Simulation summary

Calculations on the (100) surface of Co2NiAgAl4 (space group Cmmm) (12.1 Å film) with r2SCAN yield a near-Fermi-level density of states (DOS, window half-width ≈ 0.2 eV) of 0.465 states/eV per atom.